Simulation summary

At the r²SCAN on r²SCAN+rVV10 geometries level, a C atom (in C12H29N3Ta; bonded to N and 3 C) of reacted Ta(NtBu)(NEt2)3 (split into C12H29N3Ta (on O and Zr) and C4H10N (on Zr)) on bare monoclinic ZrO2(-111) (coverage 0.56 per nm²) (remark: other products may be lower) shows a Bader charge of C (ground state) of 0.47 e, a Bader charge of C (with the core hole, counting its charge) of -0.66 e and an adsorbate's gain of Bader electrons with the core hole (which overstates the charge transfer) of 0.17.
At the one-shot HSE06 on r²SCAN+rVV10 orbitals and geometries level, a free-standing (101) film of 6 cation layers cut from anatase (I41/amd) TiO2 (2×1 cell, bare, doped with 2 La for Ti and 1 O vacancy per 39 Å² cell, dopants in the outermost cation layer) (remark: not checked against measurements; the k-mesh can miss a band edge) shows an ionisation energy (face near the dopants) of 7.03 eV and an ionisation energy (far face) of 8.08 eV.
At the r²SCAN+rVV10 level, lutetium-doped GaN, hexagonal BN-like polymorph with planarity enforced, 33.3% cation-site doping (in-plane lattice fixed to that of wurtzite (0001) at -1% biaxial strain, one Ga32Lu16N48 special quasirandom structure) (remark: the same calculation in HSE06 missed its lab check) shows a calculated band gap (counting any defect levels) of 2.0 eV.
At the DD-r²SCAN level, a complex of Mg incorporated on the Al sublattice and H in an interstitial position in aluminium nitride (total spin moment of 0 μB in the 0 charge state and 1 μB in the -1 charge state, with a metastable structure in the -1 charge state) (remark: one charge is never the lowest (negative U)) shows a transition level above valence band (0/-1) of 5.63 eV and a transition level below conduction band (0/-1) of 1.02 eV.
At the PBEsol (partly with r²SCAN force constants) + T-matrix and Boltzmann transport level, Fe incorporated on the Si sublattice in zinc-blende carborundum (charge state +2, 2 unpaired electrons, free-carrier scattering neglected, defect concentration 1 × 10²⁰ cm⁻³) (remark: the same calculation in r2SCAN missed its lab check on dopants that give free carriers; the defect's scattering is probably a little low; leaves out scattering by the defect's spin or reorientation; may not be converged in the phonon mesh; from a small supercell, whose images affect the defect strongly) shows a lattice thermal conductivity at 300 K (free paths limited by boundaries to 20 nm) of 28.7 W/(m K), a lattice thermal conductivity at 300 K (free paths limited by boundaries to 100 nm) of 62.6 W/(m K) and a lattice thermal conductivity at 300 K (free paths limited by boundaries to 1000 nm) of 118 W/(m K).
According to HISS, a complex of a substitutional S dopant and F in an interstitial position in germanium (total magnetic moment 1 μB for q = 0 and 0 μB for q = -1) (remark: one charge is never the lowest (negative U); it has rearranged away from the named sites; one vibration describes it poorly; such barriers missed their lab check, and real ones can be far lower) has a classical capture barrier from the configuration-coordinate curves (electron capture at charge 0) of 0.07 eV.
According to PBEsol, randomly placed F atoms on Ru sites in Ru [P63/mmc] (3.1 per 100 lattice sites) (remark: many defects may have changed form on relaxing) has a typical distance from F to the nearest F of 2.74 Å, a typical distance from F to the nearest Ru of 2.19 Å and a typical distance from Ru to the nearest Ru of 2.60 Å.
At the r²SCAN molecular dynamics level, the recoil ejection of O from the surface of non-crystalline HfO2 carrying OH at 6.7 nm⁻² (T = 0 K, cell area A = 1.19 nm², E_recoil = 12.65 eV, outward and ⊥ surface, O bound to 3 substrate Hf atoms, height −3.17 Å relative to the topmost atom, single trajectory) (remark: a learned potential made the glass) shows a force pulling the O back (at 43.98 fs) of 0.61 eV/Å, a force pulling the O back (at 52.97 fs) of 0.48 eV/Å, a force pulling the O back (at 61.97 fs) of 0.36 eV/Å, a force pulling the O back (at 72.47 fs) of 0.25 eV/Å and a force pulling the O back (at 82.97 fs) of 0.24 eV/Å.
At the r²SCAN level, an O atom (bonded to 4 In; 2.74 Å from the defect) at an O vacancy (charge +2; the missing O was bonded to 3 In; nearest metals In at 2.3 Å, In at 2.7 Å, In at 2.8 Å, Zn at 2.9 Å and Zn at 3.0 Å) in indium zinc oxide (amorphous, 2 In per 1 Zn) (remark: not checked against measurements; a learned potential made the glass; includes a lasting rearrangement of the glass; without the cell's charged background, about 0.2 eV higher per unit of positive charge; with the core hole its sign may differ) shows an initial-state O 1s binding-energy shift (relative to its element's mean in the defect-free film) of 0.36 eV and an initial-state O 1s binding-energy shift (relative to the same atom without the defect) of 0.38 eV.
At the binary-encounter-Bethe (BEB) theory on G0W0 levels//ωB97X-D3(BJ) level, gaseous MoOCl(NMe2) (name: chloro(dimethylamido)oxomolybdenum) (remark: not checked against measurements; a ground state's spin is unsure) shows a total electron-impact ionization cross section at 50 eV of 17.4 Å², a total electron-impact ionization cross section at 70 eV of 18.4 Å², a total electron-impact ionization cross section at 100 eV of 18.0 Å², a total electron-impact ionization cross section at 200 eV of 14.4 Å², a total electron-impact ionization cross section at 500 eV of 8.55 Å² and a total electron-impact ionization cross section at 1000 eV of 5.20 Å².
At the harmonic transition-state theory on r²SCAN+rVV10//rev-vdW-DF2 level, the reaction Ru(cyclo[CH2CHCHCHCHCH])(CO)3* → Ru(CO)3* + cyclo[CH2CHCHCHCHCH]* on Al/Ru-terminated RuAl(110) (remark: the same calculation in rev-vdW-DF2 missed its lab check on barriers; an earlier saddle may be higher; the slab's lower magnetic state isn't used) shows a log10 of the backward rate constant in s⁻¹ (300 °C, per site at unit coverages) of 3.9.
At the LAK with a full core hole on r²SCAN geometries level, an O atom (of a hydroxyl; neighbours Zn at 2.05 Å (which has 4 O), Zn at 2.06 Å (4 O), Zn at 2.09 Å (4 O); H at 1.005 Å; 1.0 Å from the defect) at interstitial H (charge +1; as a hydroxyl; nearest metals Zn at 2.3 Å, Zn at 2.4 Å, Zn at 2.8 Å, Zn at 2.9 Å and In at 2.9 Å) in amorphous In-Ga-Zn-O (In:Ga:Zn = 1:3:6) (remark: such values missed their lab check; a learned potential made the glass) shows a shift of the onset of the O K-edge absorption (relative to the same atom without the defect) of 1.72 eV and a shift of the centroid of the O K-edge absorption (relative to the same atom without the defect) of 1.01 eV.
At the PBEsol level, the band of the C-H stretch of CH3 bonded to N (the lower in wavenumber of 2 such; 4 modes per cell) at the reacting site after the step SiMe2(NMe2)2 → SiMe2(NMe2)* + NMe2* on clean alpha-Al2O3 (0001) (cell area 1.4 nm²) (remark: such values missed their lab check in r2SCAN+rVV10; other bonds also changed, which the equation doesn't show; the product may have lower forms) shows a harmonic wavenumber (intensity-weighted mean) of 2829 cm-1.
At the r²SCAN level, Pca2₁ ZrO2 with 3.12% Y on cation sites and 1.56% Cl on anion sites (zero stress, single Zr31YO63Cl SQS, single domain, axis 1 ∥ long axis, axis 3 ∥ P (fluorite reference)) (remark: not checked against measurements) shows an elastic constant C44 of 83 GPa, an elastic constant C55 of 80 GPa and an elastic constant C66 of 115 GPa.
According to harmonic transition-state theory on RPBE//rev-vdW-DF2, the reaction AlH(CH3)2* → AlH(CH3)* + CH3* on Al/Ni-terminated NiAl(110) precovered with 3.0 (EtCp) per nm² (surface cell area 1.64 nm²) (remark: the saddle has no imaginary mode on a rigid slab) has a log10 of the forward rate constant in s⁻¹ (200 °C) of 6.2, a log10 of the forward rate constant in s⁻¹ (300 °C) of 7.3 and a log10 of the forward rate constant in s⁻¹ (400 °C) of 8.1.
According to HSE06, Ni in an interstitial position in cubic boron monoarsenide [No. 216] (at the energy minimum of the migration path) (remark: not checked against measurements) has an isotropic principal value of the elastic dipole (positive if it expands the crystal) (charge 0) of 7.1 eV.
At the DD-PBE0 level, O interstitial in amorphous Ga2O3 (at a site where it rests at charge 0 as a peroxide ion, with O bonded to Ga at 1.93 Å, Ga at 1.95 Å, and O bonded to Ga at 1.93 Å, Fermi level at the conduction band minimum, against ½O2) (remark: a learned potential made the glass; not checked against measurements, and a related check on crystals missed; one site in one model; includes a lasting rearrangement of the glass) shows a formation energy (charge -2) of -3.31 eV.
At the r²SCAN with a full core hole level, an O atom (neighbours Ga at 1.85 Å (which has 4 O), Ga at 1.86 Å (4 O), In at 2.21 Å (4 O)) in indium gallium oxide (amorphous, 2 In per 1 Ga) (melt-quench model no. 1, without defects, 1 eV smearing, energy calibration from the experimental ZnO peak position) (remark: such values missed their lab check; a learned potential made the glass) shows an onset of the O K-edge absorption (where the cross-section reaches 0.25 Mb) of 532.48 eV, a centroid of the O K-edge absorption (over 528 to 548 eV) of 538.54 eV, a peak energy of the O K-edge absorption (1st of 3 peaks) of 534.6 eV, a peak energy of the O K-edge absorption (2nd of 3 peaks) of 537.2 eV and a peak energy of the O K-edge absorption (3rd of 3 peaks) of 545.1 eV.
According to binary-encounter-Bethe (BEB) theory on G0W0 levels//ωB97X-D3(BJ), gaseous Ti(OEt)4 (name: tetraethoxotitanium) (remark: not checked against measurements) has a total electron-impact ionization cross section at 10 eV of 0.0276 Å², a total electron-impact ionization cross section at 12 eV of 1.07 Å², a total electron-impact ionization cross section at 15 eV of 4.08 Å², a total electron-impact ionization cross section at 20 eV of 11.5 Å², a total electron-impact ionization cross section at 30 eV of 22.6 Å² and a total electron-impact ionization cross section at 50 eV of 32.2 Å².
At the HSE06 level, Co incorporated on the Mg sublattice in magnesium monoxide (charge 0, spin 3/2, about D2h symmetry, nucleus: Mg with 6 O at 2.09 to 2.10 Å, 4.21 Å from the atom with the most spin, mean of 6 alike) (remark: the isotropic part lacks core polarization) shows a principal ²⁵Mg hyperfine value (smallest in size) of -0.44 MHz, a principal ²⁵Mg hyperfine value (middle in size) of -0.44 MHz and a principal ²⁵Mg hyperfine value (largest in size) of -0.76 MHz.
According to r²SCAN, an extra Ge atom in amorphous W4N (relaxed from the largest voids, mean over sites) (remark: a learned potential made the glass) has a Bader charge of Ge (at the easiest hop's saddle) of -0.55 e, a Bader volume of Ge (at the easiest hop's saddle) of 14.7 Å³, a magnetic moment of Ge (at the easiest hop's saddle) of 0 μB and a distance from Ge to its nearest atom (at the easiest hop's saddle) of 2.35 Å.
At the RPBE on r²SCAN geometries level, vacancy-mediated Fe diffusion in titanium disilicide [No. 63] (on the Ti site, paired with a V_Ti, axes a < c < b) shows a magnetic moment of Fe (at the transition state) of 0.42 μB.
According to LAK on r²SCAN geometries, an O atom (bonded to 3 Ga; 3.81 Å from the defect) at interstitial H (charge -1; as a hydroxyl; nearest metals Ga at 2.6 Å, In at 2.7 Å, Ga at 2.8 Å, Ga at 2.9 Å and Ga at 3.2 Å) in amorphous In-Ga oxide (In:Ga = 1:5) (remark: such values missed their lab check; a learned potential made the glass; metals trap two of the electrons, and in HSE06 such forms are almost never as stable as charge +1; includes a lasting rearrangement of the glass) has a quadrupole coupling C_Q of ¹⁷O of 4.20 MHz.
At the rev-vdW-DF2 level, cleavage of SiHCl3* into SiCl3* and H* on NiSi(111) with Ni/Si termination and 1.9 preadsorbed EtCp per nm² (surface cell area 1.54 nm²) (remark: the saddle is mainly another motion than the bond's breaking) shows a Si-H distance in the transition state (breaking bond) of 1.55 Å, a magnitude of the transition state's imaginary frequency (rigid slab) of 86 cm-1, a net Bader charge on the adsorbate in the transition state of -0.14 e and a zero-point correction to the forward barrier of -0.03 eV.
According to rev-vdW-DF2, the reaction MoH2Cp2* + O* → MoH2(Cp)* + cyclo[CH(O)CHCHCHCH]* on Mo(110) has a zero-point correction to the forward barrier of 0.01 eV.
According to r²SCAN, P incorporated on the O sublattice in zinc monoxide (total magnetic moment 1 μB for q = +4 and 0 μB for q = +3) (remark: it has rearranged away from the named sites; one charge is never the lowest (negative U); the same atoms are lower as another defect; an unsure charge correction; one charge would lose its carrier to a band; such energies were too low in their lab check) has a vertical emission energy if radiative (electron capture at charge +4) of 0.40 eV and a vertical photoionization energy (hole release from charge +4) of 0.86 eV.
At the r²SCAN+rVV10 level, (Zn, Zr) co-doped layered hexagonal AlN with 16.7% Zn and 16.7% Zr on the cation sites, layers held flat (in-plane lattice fixed to that of wurtzite (0001) at 0% biaxial strain, one Al32Zn8Zr8N48 special quasirandom structure) shows a volume per cation site of 20.85 Å³, a c/a ratio of 1.442 and a mean in-plane stress (positive if tensile) of -23.6 GPa.
At the r²SCAN+rVV10 level, layered hexagonal (held flat) Al0.67Sc0.33N with Si on 4.17% of the cation sites and C on 4.17% of the anion sites (stress-free, one quasi-random Al30Sc16Si2C2N46 cell) shows an effective coordination number of N of 4.4, a mean bond length of N of 2.004 Å, an effective coordination number of C of 4.7 and a mean bond length of C of 2.012 Å.
At the r²SCAN+rVV10 level, a 2-atom Co cluster on α-cristobalite SiO2(101) with 4.9 Cl per nm² (lowest form found, unreacted with the surface) (remark: this method missed its lab check; rests on an intact structure that is metastable against reacting with the surface; the flat form may be barely stable, or a saddle; the reference is hcp Co, though this method puts fcc lower) shows an energy per atom relative to the bulk metal of 3.47 eV.
According to transition-state theory on r²SCAN+rVV10, one NO molecule in As2Se3 in the amorphous state (closest guest–host pair N···Se at 2.56 Å, in one cell's bottleneck centred 1.83 Å from the nearest atom of the glass without the guest) (remark: not checked against measurements; a learned potential made the glass; the search can miss sites where the gas takes an electron or reacts; a lower path may be missing; uncertain by an order of magnitude or more; a real film may be far more permeable) has a log10 of the permeability in mol/(m s Pa) (that cell's, dilute gas, 25 °C) of -25.7, a log10 of the permeability in mol/(m s Pa) (that cell's, dilute gas, 200 °C) of -21.9 and a log10 of the permeability in mol/(m s Pa) (that cell's, dilute gas, 400 °C) of -19.9.
According to HSE06 on r²SCAN geometries, a Ga atom (bonded to 4 O; 3.13 Å from the defect) at an O vacancy holding one H (charge +1; as H on metal; the missing O was bonded to 3 Ga; nearest metals Ga at 1.6 Å, Ga at 2.8 Å, Ga at 2.9 Å, In at 3.1 Å and Ga at 3.5 Å) in indium gallium oxide (amorphous, 1 In per 2 Ga) (remark: such values missed their lab check; a learned potential made the glass; the sign means little, as η is near 1) has a quadrupole coupling C_Q of ⁷¹Ga of -18.0 MHz.
At the r²SCAN level, cobalt monoaluminide [No. 221] (under uniaxial strain perpendicular to (111), in-plane lattice parameters fixed) (remark: run without spin, though a magnetic state lies lower at the highest stress) shows a distance between the Co-Al neighbours that the load stretches most (at 33% tensile strain) of 3.248 Å and a distance between the Co-Al neighbours that the load stretches most (at 36% tensile strain) of 3.321 Å.